DFT results

Crystal, Space group, Functional, Elastic shear modulus [GPa], Young's modulus [GPa], Poisson ratio (ν), Crystal density [g cm⁻³], K [GPa], Universal anisotropy index A^U, observed
Mg6AuAl2, "P-62m, no. 189", DFT-r2SCAN, 27.3, 70.1, 0.29, 3.67, 52.7, 0.57, -
Y3Mg3Ag2, "P-62m, no. 189", DFT-r2SCAN, 11.8, 32.9, 0.40, 4.52, 53.3, 0.14, -
Zr5TiCo6, "C2/m, no. 12", DFT-r2SCAN, 55.2, 146, 0.32, 7.52, 136, 1.5, -
LaMgInBi3, "P2_1/m, no. 11", r²SCAN+rVV10, 18.0, 46.8, 0.30, 8.08, 36.7, 0.60, -
Rh4Pt5Cu, "P4/mmm, no. 123", DFT-r2SCAN, 107, 279, 0.31, 16.8, 246, 0.33, -
InGaTeSe, "P3m1, no. 156", r²SCAN+rVV10, 14.8, 37.4, 0.26, 5.43, 23.0, 2.1, -
botallackite (Cu2(OH)3Cl), -, r²SCAN+rVV10, 24.5, 63.1, 0.29, 3.69, 47.2, 0.70, "density = 3.6 g/cm³ (botallackite, approximate)"
HfBeSi, "P6_3/mmc, no. 194", DFT-r2SCAN, 127, 298, 0.18, 8.52, 152, 0.10, -
YScIr4, "F-43m, no. 216", DFT-r2SCAN, 90.5, 239, 0.32, 14.5, 224, 0.37, -
Nb4Rh5As5, I-4, DFT-r2SCAN, 54.2, 146, 0.35, 8.10, 162, 0.44, -
LiGeTaO5, "P2_1/c, no. 14", DFT-r2SCAN, 57.6, 148, 0.29, 5.63, 113, 1.2, -
Sr(AsF6)F, "P-1, no. 2", DFT-r2SCAN, 13.0, 34.5, 0.33, 3.94, 30.4, 5.5, -
Bi25GaO39, "P1, no. 1", DFT-r2SCAN, 31.0, 76.7, 0.24, 9.16, 48.3, 0.60, -
Sc3Zr2, "C2/c, no. 15", DFT-r2SCAN, 39.2, 99.3, 0.27, 4.39, 70.7, 0.03, -
Zr6C2O, "Pnnm, no. 58", DFT-r2SCAN, 70.7, 184, 0.30, 6.48, 152, 0.24, -
BaFeCoP2, I-4m2, DFT-r2SCAN, 51.4, 123, 0.20, 5.68, 67.8, 0.31, -